Relaxed structures from a DFT study of H2O adsorbed on Ru/Si-terminated CsCl-type RuSi(110) precovered with 13.4 O per nm²

They can include metastable forms and reference structures, such as a clean host or a free molecule. Learned potentials proposed many of the starting structures, and made any amorphous part.

A slab (H2O14Ru32Si32), relaxed in rev-vdW-DF2 with the first 32 atoms held:
80
Lattice="10.1525 0 0 -3.3842 9.5719 0 0 0 22.5" pbc="T T F"
Ru 0.846 1.196 6
Si 3.384 1.196 6
Ru 5.922 1.196 6
Si 8.46 1.196 6
Si 0 3.59 6
Ru 2.538 3.59 6
Si 5.076 3.59 6
Ru 7.614 3.59 6
Ru -0.846 5.982 6
Si 1.692 5.982 6
Ru 4.23 5.982 6
Si 6.768 5.982 6
Si -1.692 8.375 6
Ru 0.846 8.375 6
Si 3.384 8.375 6
Ru 5.922 8.375 6
Si 0 0 8.072
Ru 2.538 0 8.072
Si 5.076 0 8.072
Ru 7.614 0 8.072
Ru -0.846 2.393 8.072
Si 1.692 2.393 8.072
Ru 4.23 2.393 8.072
Si 6.768 2.393 8.072
Si -1.692 4.786 8.072
Ru 0.846 4.786 8.072
Si 3.384 4.786 8.072
Ru 5.922 4.786 8.072
Ru -2.538 7.179 8.072
Si 0 7.179 8.072
Ru 2.538 7.179 8.072
Si 5.076 7.179 8.072
Ru 0.838 1.205 10.037
Ru 5.939 1.188 10.017
Ru 2.511 3.562 10.047
Ru 7.628 3.56 10.031
Ru -0.855 5.964 10.038
Ru 0.849 8.37 10.028
Si 8.476 1.223 10.123
Si 0 3.609 10.078
Ru 4.19 5.938 10.061
Si 1.667 6.017 10.1
Si 6.825 6.035 10.148
Si 3.362 8.406 10.09
Ru 5.898 8.362 10.056
Si 3.461 1.215 10.152
Si 5.131 3.598 10.153
Si -1.679 8.394 10.157
Ru 7.631 0.042 12.047
Ru 2.549 0.116 12.072
Ru -0.792 2.432 12.117
Ru 4.274 2.521 12.071
Ru 0.893 4.783 12.056
Ru 6.071 4.896 12.099
Ru 2.601 7.204 12.063
Ru -2.527 7.307 12.178
Si 1.936 2.594 12.619
Si 3.776 5.119 12.625
Si 5.343 7.546 12.864
O 2.584 8.992 13.041
O 7.628 1.824 13.058
O -0.755 4.199 13.098
O 0.97 6.52 13.115
Si 4.634 0.385 13.24
O -2.376 9.111 13.318
Si -0.385 7.434 13.417
Si 6.444 2.932 13.5
O 2.802 3.992 13.488
Si -0.17 0.635 13.621
Si 8.01 5.034 13.593
O 4.299 6.44 13.677
O 0.903 2.032 13.862
O 5.39 8.932 13.9
O 5.292 1.754 14.097
O 0.264 8.832 14.146
O -1.371 6.386 14.339
O 7.339 3.842 14.652
O 9.374 1.18 15.324
H -0.757 2.161 15.409
H 8.458 0.852 15.454

A slab (H2O14Ru32Si32), relaxed in rev-vdW-DF2 with the first 32 atoms held:
80
Lattice="10.1525 0 0 -3.3842 9.5719 0 0 0 22.5" pbc="T T F"
Ru 0.846 1.196 6
Si 3.384 1.196 6
Ru 5.922 1.196 6
Si 8.46 1.196 6
Si 0 3.59 6
Ru 2.538 3.59 6
Si 5.076 3.59 6
Ru 7.614 3.59 6
Ru -0.846 5.982 6
Si 1.692 5.982 6
Ru 4.23 5.982 6
Si 6.768 5.982 6
Si -1.692 8.375 6
Ru 0.846 8.375 6
Si 3.384 8.375 6
Ru 5.922 8.375 6
Si 0 0 8.072
Ru 2.538 0 8.072
Si 5.076 0 8.072
Ru 7.614 0 8.072
Ru -0.846 2.393 8.072
Si 1.692 2.393 8.072
Ru 4.23 2.393 8.072
Si 6.768 2.393 8.072
Si -1.692 4.786 8.072
Ru 0.846 4.786 8.072
Si 3.384 4.786 8.072
Ru 5.922 4.786 8.072
Ru -2.538 7.179 8.072
Si 0 7.179 8.072
Ru 2.538 7.179 8.072
Si 5.076 7.179 8.072
Ru 0.849 1.189 10.049
Ru 5.913 1.199 10.048
Ru 7.631 3.566 10.024
Ru -0.843 5.988 10.013
Ru 5.873 8.342 10.036
Ru 0.843 8.379 10.033
Si 8.452 1.165 10.141
Ru 2.533 3.543 10.077
Ru 4.175 5.938 10.051
Si 1.668 6.037 10.088
Si 3.345 8.388 10.113
Si 3.43 1.185 10.178
Si -0.082 3.642 10.203
Si 5.137 3.57 10.163
Si 6.845 5.97 10.166
Si -1.663 8.405 10.156
Si 1.344 2.614 11.991
Ru 5.957 4.858 12.04
Ru 9.222 2.195 12.09
Ru 1.06 4.991 12.117
Ru 2.518 7.242 12.1
Ru -2.454 7.255 12.088
Ru 4.181 9.502 12.095
Ru 2.593 0.012 12.165
Ru 4.147 2.568 12.186
Si 3.562 4.974 12.249
Si 5.327 7.358 12.665
O -0.709 4.19 12.986
O 7.497 1.683 13.112
O 2.399 1.925 13.073
O 0.9 6.676 13.231
O 2.572 8.939 13.196
Si 6.248 2.72 13.256
Si 8.224 5.234 13.383
O 4.412 6.072 13.415
Si 4.536 0.155 13.589
Si -0.443 7.567 13.81
O -2.015 8.687 13.899
O -0.201 1.395 14
O 6.999 4.105 13.98
O 5.114 1.69 14.142
O 5.493 8.358 14.081
Si 6.727 9.425 14.219
O -1.254 6.268 14.563
O 0.447 8.702 14.732
O 6.705 9.466 16.103
H -0.258 0.83 16.332
H 5.992 8.896 16.458

A slab (H2O14Ru32Si32), relaxed in rev-vdW-DF2 with the first 32 atoms held:
80
Lattice="10.1525 0 0 -3.3842 9.5719 0 0 0 22.5" pbc="T T F"
Ru 0.846 1.196 6
Si 3.384 1.196 6
Ru 5.922 1.196 6
Si 8.46 1.196 6
Si 0 3.59 6
Ru 2.538 3.59 6
Si 5.076 3.59 6
Ru 7.614 3.59 6
Ru -0.846 5.982 6
Si 1.692 5.982 6
Ru 4.23 5.982 6
Si 6.768 5.982 6
Si -1.692 8.375 6
Ru 0.846 8.375 6
Si 3.384 8.375 6
Ru 5.922 8.375 6
Si 0 0 8.072
Ru 2.538 0 8.072
Si 5.076 0 8.072
Ru 7.614 0 8.072
Ru -0.846 2.393 8.072
Si 1.692 2.393 8.072
Ru 4.23 2.393 8.072
Si 6.768 2.393 8.072
Si -1.692 4.786 8.072
Ru 0.846 4.786 8.072
Si 3.384 4.786 8.072
Ru 5.922 4.786 8.072
Ru -2.538 7.179 8.072
Si 0 7.179 8.072
Ru 2.538 7.179 8.072
Si 5.076 7.179 8.072
Ru 5.914 1.178 10.038
Ru 7.617 3.584 10.028
Ru -0.829 5.974 10.017
Ru 4.222 5.991 10.037
Ru 0.859 8.346 10.031
Ru 5.895 8.348 10.047
Ru 0.805 1.151 10.062
Si 3.441 1.25 10.148
Si 8.435 1.231 10.101
Si -0.022 3.62 10.09
Ru 2.514 3.576 10.056
Si 1.708 6.009 10.123
Si 3.384 8.394 10.078
Si 5.09 3.608 10.157
Si 6.845 6.001 10.152
Si -1.638 8.384 10.153
Ru 0.862 4.828 12.047
Ru 2.688 0.112 12.099
Ru -0.784 2.418 12.063
Ru 5.933 4.902 12.071
Ru 2.591 7.218 12.117
Ru -2.493 7.307 12.071
Ru 4.277 9.569 12.056
Ru 4.242 2.521 12.178
Si 0.393 0.334 12.625
Si 5.321 7.381 12.62
Si 1.959 2.759 12.865
O -0.801 4.206 13.042
O 7.738 1.734 13.114
O 0.859 6.61 13.057
O 2.629 8.985 13.098
Si 8.019 5.171 13.239
O 4.392 4.325 13.319
Si 6.383 2.647 13.418
Si -0.325 7.718 13.499
O 6.187 8.778 13.487
Si 4.626 0.249 13.595
Si 3.215 5.422 13.621
O 0.913 1.655 13.678
O 2.006 4.146 13.9
O 4.287 6.819 13.862
O 7.032 4.046 14.146
O -1.477 6.54 14.096
O 5.398 1.6 14.341
O 0.57 8.627 14.653
O 2.605 5.965 15.324
H 2.616 6.946 15.408
H 1.693 5.628 15.457

A slab (H2O14Ru32Si32), relaxed in rev-vdW-DF2 with the first 32 atoms held:
80
Lattice="10.1525 0 0 -3.3842 9.5719 0 0 0 22.5" pbc="T T F"
Ru 0.846 1.196 6
Si 3.384 1.196 6
Ru 5.922 1.196 6
Si 8.46 1.196 6
Si 0 3.59 6
Ru 2.538 3.59 6
Si 5.076 3.59 6
Ru 7.614 3.59 6
Ru -0.846 5.982 6
Si 1.692 5.982 6
Ru 4.23 5.982 6
Si 6.768 5.982 6
Si -1.692 8.375 6
Ru 0.846 8.375 6
Si 3.384 8.375 6
Ru 5.922 8.375 6
Si 0 0 8.072
Ru 2.538 0 8.072
Si 5.076 0 8.072
Ru 7.614 0 8.072
Ru -0.846 2.393 8.072
Si 1.692 2.393 8.072
Ru 4.23 2.393 8.072
Si 6.768 2.393 8.072
Si -1.692 4.786 8.072
Ru 0.846 4.786 8.072
Si 3.384 4.786 8.072
Ru 5.922 4.786 8.072
Ru -2.538 7.179 8.072
Si 0 7.179 8.072
Ru 2.538 7.179 8.072
Si 5.076 7.179 8.072
Ru 0.871 1.174 10.023
Ru 7.559 3.545 10.05
Ru 2.551 3.602 10.042
Ru -0.88 5.951 10.04
Ru 4.237 5.99 10.048
Ru 0.855 8.372 10.041
Ru 5.931 8.382 10.043
Ru 5.915 1.156 10.073
Si 0.063 3.581 10.146
Si 5.051 3.641 10.113
Si 6.746 5.996 10.097
Si -1.695 8.35 10.134
Si 3.324 1.247 10.193
Si 8.521 1.165 10.155
Si 1.709 5.995 10.162
Si 3.433 8.356 10.156
Si 4.73 0.165 11.98
Ru -0.832 2.465 12.03
Ru 0.785 4.862 12.136
Ru 5.965 4.851 12.101
Ru 7.554 7.148 12.12
Ru -0.949 9.404 12.135
Ru 7.52 0.146 12.157
Ru 4.481 2.549 12.164
Ru 2.603 7.175 12.165
Si 6.951 2.546 12.253
Si -1.551 4.926 12.841
O 2.606 1.828 12.926
O -2.724 8.928 13.091
O 2.391 9.085 13.1
O 4.388 4.274 13.234
O 5.93 6.588 13.151
Si 9.566 0.365 13.29
Si 1.369 2.831 13.261
O 0.919 6.596 13.268
O 7.697 3.631 13.523
Si -0.48 7.38 13.567
Si 4.527 7.373 13.631
Si 3.137 5.268 13.67
O 0.185 1.766 13.979
O -1.47 6.118 14.09
O 2 4.12 14.216
O -0.357 8.813 14.236
O 5.079 8.902 14.181
H 4.084 0.907 14.624
O 4.707 1.674 14.578
O 3.87 6.319 14.783
H 5.559 1.305 14.878

A slab (O13Ru32Si32), relaxed in rev-vdW-DF2 with the first 32 atoms held:
77
Lattice="10.1525 0 0 -3.3842 9.5719 0 0 0 22.5" pbc="T T F"
Ru 0.846 1.196 6
Si 3.384 1.196 6
Ru 5.922 1.196 6
Si 8.46 1.196 6
Si 0 3.59 6
Ru 2.538 3.59 6
Si 5.076 3.59 6
Ru 7.614 3.59 6
Ru -0.846 5.982 6
Si 1.692 5.982 6
Ru 4.23 5.982 6
Si 6.768 5.982 6
Si -1.692 8.375 6
Ru 0.846 8.375 6
Si 3.384 8.375 6
Ru 5.922 8.375 6
Si 0 0 8.072
Ru 2.538 0 8.072
Si 5.076 0 8.072
Ru 7.614 0 8.072
Ru -0.846 2.393 8.072
Si 1.692 2.393 8.072
Ru 4.23 2.393 8.072
Si 6.768 2.393 8.072
Si -1.692 4.786 8.072
Ru 0.846 4.786 8.072
Si 3.384 4.786 8.072
Ru 5.922 4.786 8.072
Ru -2.538 7.179 8.072
Si 0 7.179 8.072
Ru 2.538 7.179 8.072
Si 5.076 7.179 8.072
Ru 0.843 1.218 10.043
Ru 5.943 1.185 10.027
Ru 2.536 3.598 10.021
Ru 7.623 3.569 10.026
Ru -0.84 5.959 10.035
Ru 4.211 5.966 10.031
Ru 0.857 8.372 10.039
Ru 5.91 8.366 10.048
Si 3.436 1.231 10.139
Si 8.47 1.204 10.119
Si 0.011 3.603 10.088
Si 1.668 6.004 10.106
Si -1.671 8.383 10.139
Si 3.378 8.388 10.109
Si 5.13 3.597 10.167
Si 6.816 5.998 10.155
Ru 7.64 0.011 12.092
Ru 2.559 0.175 12.106
Ru -0.834 2.438 12.112
Ru 4.205 2.513 12.066
Ru 0.907 4.732 12.084
Ru 5.941 4.902 12.073
Ru 2.607 7.139 12.078
Ru -2.498 7.191 12.173
Si 3.614 4.936 12.665
Si 1.769 2.473 12.888
Si 5.361 7.489 12.941
O -0.82 4.206 13.048
O 7.598 1.831 13.058
O 0.983 6.474 13.116
O 2.579 8.934 13.052
O -2.369 9.02 13.169
Si 4.602 0.281 13.288
Si 6.304 2.834 13.309
Si 9.944 0.495 13.376
Si 8.118 5.259 13.596
Si -0.422 7.272 13.575
O 2.629 3.845 13.668
O 4.318 6.317 13.667
O 5.449 8.941 14.01
O 5.227 1.683 14.071
O 0.625 1.817 14.07
O 7.008 4.104 14.235
O 0.226 8.74 14.16
O -1.116 6.198 14.681
